Calculated properties

interstitial H in amorphous In-Zn oxide (In:Zn = 2:1), 168-atom sample no. 6
functional: DD-PBE0 + transition-state theory with r2SCAN prefactors
remark: a learned potential made the glass; the activation energy is too high, to judge by measurements
log10 of the defect diffusion coefficient in cm²/s for charge state +1 at 100 °C: -15.2
log10 of the defect diffusion coefficient in cm²/s for charge state +1 at 200 °C: -12.5
log10 of the defect diffusion coefficient in cm²/s for charge state +1 at 300 °C: -10.6
log10 of the defect diffusion coefficient in cm²/s for charge state +1 at 400 °C: -9.4